bilayer of GaSe-type Ga2SeTe (Te-Ga-Ga-Se from the bottom) on SnSe2 with its upper layer shifted 5/12 of the cell's long diagonal from AbC CaaC stacking, letters read from the bottom, capitals for anions, all layers strained to one lattice, AbC AbbA stacking at 1/3 by r2SCAN+rVV10 (remark: not checked against measurements; rough, as the gap is nearly or fully closed) => energy relative to AbC AbbA stacking 10.19 meV per unit cell, distance from the top atomic plane of the lower layer to the bottom atomic plane of the upper layer 3.400 Å, change in electrostatic potential from the bottom vacuum to the top vacuum -148.9 mV